Computed values

DFT-r2SCAN predicts that ScCoO3 (scandium cobalt oxide) (space group P4mm, no. 99) (under 3 GPa) has a density of states within about 0.2 eV of the Fermi level of 0.258 states/eV per atom, a spin polarisation near the Fermi level of -77.02 % and a largest spin moment on one atom of 1.720 μB.